Computed values

DFT (r2SCAN) predicts that Po$_{2}$Te in C2 has a G-modulus of 14 GPa and an E of 35 GPa.
DFT (r2SCAN) predicts that Mo$_{3}$NaTe$_{3}$ in P6$_{3}$/m has a formation enthalpy of -0.50 eV/atom.
DFT (PBEsol) predicts that Hf$_{4}$O in P$\bar{3}$m1 has a ρ of 13.58 g/cm³, an energy above the convex hull of competing phases of 128 meV per atom and a DOS at the Fermi level of 0.70 per eV per atom.
DFT (r2SCAN) gives CaPd$_{6}$Sb$_{6}$Sr$_{2}$Ti$_{3}$ in Fdd2 (temperature: 300) a largest eigenvalue of κ$_{lat}$ (r2SCAN, phonon BTE, T = 300 K) of 1.63 W/m-K, an isotopically pure average lattice thermal conductivity at 300 K (r2SCAN, BTE) of 1.54 W/m-K, a four-phonon scattering fraction for heat-carrying modes at 300 K from the Boltzmann transport equation with r2SCAN of 8.0 %, a MFP below which phonons contribute 50% of κ$_{lat}$ at 300 K (r²SCAN, BTE) of 33.7 nm, a lattice thermal conductivity κ$_{a}$ at 300 K from r2SCAN BTE calculations of 1.56 W/m-K and a BTE-calculated b-direction phonon thermal conductivity κ$_{ph}$ at 300 K in r2SCAN of 1.41 W/m-K.
r2SCAN+U predicts that monoclinic double perovskite CoO$_{6}$Pb$_{2}$Te in P2$_{1}$/c has a G-modulus of 41 GPa and an E of 112 GPa.
r2SCAN+U gives CuO in P2/m a computed smallest valence-to-conduction band separation at the same k-point of 0.95 eV.
linear response in r2SCAN predicts that Y2Tc3Rh in P63/mmc (spin-orbit: if heavy) has a r2SCAN e-ph coupling parameter λ (incl. SOC correction, if any) of 0.50.
hybrid DFT (HSE06) gives BaF$_{6}$O$_{2}$Y$_{2}$ in C2/m a computed VBM–CBM gap of 5.06 eV.
r2SCAN, from the optical spectrum predicts that CaO$_{6}$SrV$_{2}$ in Pmn2$_{1}$ (wavelength: 633, thickness: 10) has a Drude plasma frequency of 2.69 eV.
DFT (r2SCAN) gives AlCaFO$_{4}$Sr$_{2}$ in Fmmm a computed VBM–CBM gap of 5.25 eV.
Boltzmann equation in r2SCAN gives Gd3AsO3 in C2/m (temperature: 300) a r2SCAN Boltzmann-equation mean phonon linewidth relative to frequency at 300 K of 2.85 % and a r2SCAN BTE coherent share of κ$_{lat}$ at 300 K of 9.37 %.
r2SCAN+rVV10 gives Li2V2SeS3 in Pmc21 a formation enthalpy of -1.29 eV/atom.